{"formula": "tetragonal HfNb2Ga2", "sg": "P4/mbm, No. 127", "case": "(100) face, film 14.0 angstroms in thickness", "xc": "HISS", "work function [eV]": 4.0}
{"formula": "tetragonal Nb2Au", "sg": "P4/nmm, No. 129", "case": "(100) face, film 10.1 angstroms in thickness", "xc": "r²SCAN", "work function [eV]": 3.7}
{"formula": "tetragonal HfZr4C4N", "sg": "I4/mmm, No. 139", "case": "(110) face, film 7.0 angstroms in thickness", "xc": "r²SCAN", "work function [eV]": 3.4}
{"formula": "Sr6MgAg", "sg": "I4/mmm", "case": "(100) surface, 14.3 Å film", "xc": "HSE", "work function [eV]": 2.7}
{"formula": "hexagonal Ti3Co2Au3", "sg": "P-62m, No. 189", "case": "(10-10) face, film 5.9 angstroms in thickness", "xc": "HSE", "work function [eV]": 4.1}
{"formula": "tetragonal TaNi4Al5", "sg": "P4/mmm, No. 123", "case": "(110) face, film 8.0 angstroms in thickness", "xc": "r²SCAN", "work function [eV]": 4.6}
{"formula": "MgPtIn", "case": "thin (110)-oriented layer, t ≈ 11 Å, outermost In atoms replaced with Cd", "xc": "GGA-PBEsol", "work function [eV]": 4.0}
{"formula": "tetragonal Ni3ZnAl2", "sg": "P4/mmm, No. 123", "case": "(110) face, film 6.1 angstroms in thickness", "xc": "HISS", "work function [eV]": 4.9}
{"formula": "Ta3Mo3S5NSe6", "case": "isolated sheet, long dopant–dopant distance", "xc": "r²SCAN", "remark": "doubtful", "work function [eV]": 6.0}
{"formula": "MgAuSb", "case": "thin (110)-oriented layer, film thickness ~11 Å, plane indexed on the ordered lattice", "xc": "r²SCAN", "work function [eV]": 4.2}
{"formula": "MnAl3", "case": "(100) film, about 9 Å thick, with Ga for the outermost Al", "xc": "r²SCAN", "remark": "doubtful", "work function [eV]": 3.8}
{"formula": "rhombohedral CoNi", "sg": "R-3m, No. 166", "case": "(0001) face, film 8.0 angstroms in thickness", "xc": "GGA-PBEsol", "work function [eV]": 5.1}
{"formula": "tetragonal Sc5RuAl4", "sg": "P4/mmm, No. 123", "case": "(110) face, film 4.7 angstroms in thickness", "xc": "r²SCAN", "work function [eV]": 3.5}
{"formula": "tetragonal BaCuAs", "sg": "I4_1md, No. 109", "case": "(100) face, film 6.6 angstroms in thickness", "xc": "r²SCAN", "work function [eV]": 3.2}
{"formula": "monoclinic NbTi2SnS8", "sg": "C2, No. 5", "case": "isolated sheet, thickness of 2 layers", "xc": "HSE06+D3(BJ)", "work function [eV]": 5.7}
{"formula": "Ba3Pd7In2", "case": "thin (100)-oriented layer, slab thickness of about 14 Å, indexed in the ordered cell, In atoms nearest the surface replaced with Al", "xc": "GGA-PBEsol", "remark": "doubtful: a label or description may not fit the structure that was computed", "work function [eV]": 3.4}